{"formula": "Ga2SSe2", "sg": "C2/m", "case": "on the lattice of Sc2SSe2", "xc": "AM05", "remark": "doubtful", "hole effective mass (harmonic mean over directions) [mₑ]": 0.565}
{"formula": "IrTaO4", "sg": "P2/c", "xc": "r2SCAN meta-GGA", "hole effective mass (harmonic mean over directions) [mₑ]": 1.597}